When monoclinic ordered Ga<sub>0.5</sub>Al<sub>0.5</sub>As<sub>0.75</sub>Sb<sub>0.25</sub> in C2, #5 (-1% equibiaxial strain in (001)) is calculated with mBEEF, the avg. in-plane stress (+ = tension) is -1.258 GPa.
We ran DFT-PBEsol on monoclinic GaBN<sub>2</sub> in Cm, #8 and found that its bulk elastic modulus is 257 GPa.
When trigonal ordered SnS<sub>0.5</sub>Se<sub>0.5</sub>Te in P3m1, #156 (-1% equibiaxial strain in (0001)) is calculated with rVV10 (remark: doubtful: it relaxed to a cell whose proportions differ from the given one's by over 8%), the N(E) within ~0.2 eV of E<sub>F</sub> is 0.420 states/eV per atom, the strain energy is 1.090 meV/atom and the avg. in-plane stress (+ = tension) is -0.491 GPa.
We ran DD-RSH-CAM on tetragonal AlN in P4<sub>2</sub>/mnm, #136 (-1.5% [110] uniaxial strain) and found that its computed band gap E<sub>g</sub> is 6.05 eV. Experimentally, unstrained AlN (wurtzite, P63mc) has a band gap of 6.2 eV (300 K, direct).
We ran DFT-HSE06 on rhombohedral BaLa<sub>2</sub>SnO<sub>6</sub> in R3, #146 (in the SrLa<sub>2</sub>SnO<sub>6</sub> lattice) (remark: without LO-TO splitting) and found that its highest optical phonon frequency at Γ is 622 cm^-1.
When tetragonal WNi<sub>3</sub>MgZn in I4/mmm, #139 is calculated with MACE-MPA-0 (machine-learned potential), the bulk elastic modulus is 133 GPa.
We ran DFT-HSE06 on monoclinic FrKBrCl in P2/m, #10 and found that its mean atomic volume is 41.6 Å³/atom.
We ran DFT-PBEsol on monoclinic MgSc<sub>2</sub>HfN<sub>4</sub> in P2/m, #10 (+2% [100] uniaxial strain) (remark: without LO-TO splitting) and found that its highest optical phonon frequency at Γ is 661 cm^-1.
When K2NaRbAg2Bi2 in Pm is calculated with MN15-L, the effective mass of electrons is 0.17 m₀.
When Ga2TeS in P63mc is calculated with PET-OMat-S+D3(BJ) (machine-learned potential) (remark: without LO-TO splitting), the highest optical phonon frequency at Γ is 304 cm^-1.
We ran MACE-MPA-0 (machine-learned potential) on W3Nb in Pm-3n and found that its ΔE<sub>f</sub> is 0.20 eV/atom.
When HgZnSn2Sb4 in I-4 is calculated with GAM, the stiffness matrix element C44 is 22.89 GPa, the VRH Poisson's ratio is 0.256, the longitudinal sound speed in the polycrystalline material is 3.115 km s⁻¹, the polycrystalline transverse sound velocity is 1.784 km s⁻¹ and the Debye temperature derived from elastic moduli is 177.7 K.
We ran DFT-HSE06 on MgIrAgIn in F-43m and found that its bulk elastic modulus is 124 GPa.
When tetragonal Al<sub>2</sub>Se<sub>5</sub> in I4/m, #87 (-2% [100] uniaxial strain) is calculated with DFT-r2SCAN, the mean atomic volume is 24.7 Å³/atom.
When tetragonal NaHSe in I4mm, #107 is calculated with rev-vdW-DF2 (remark: doubtful: two programs disagree under rev-vdW-DF2), the lowest optical phonon frequency at Γ (imaginary shown as negative) is -166.2 cm^-1.
We ran DFT-PBEsol on trigonal Mg<sub>2</sub>Pd in P-3m1, #164 and found that its stiffness matrix element C33 is 133.0 GPa, its stiffness matrix element C44 is 27.03 GPa, its orientationally averaged unscreened plasma frequency is 7.242 eV, its ab-plane unscreened plasma frequency is 7.318 eV, its c-axis unscreened plasma energy is 7.089 eV and its orientation-averaged ρλ product is 9.571 10⁻¹⁶ Ω m².